{"compound": "NbNi12Si3", "space_group": "P4/mmm", "method": "DFT (r2SCAN)", "spectral reflectance R(λ) at 450 nm [%]": 57, "spectral reflectance R(λ) at 550 nm [%]": 63, "spectral reflectance R(λ) at 633 nm [%]": 67, "spectral reflectance R(λ) at 650 nm [%]": 67}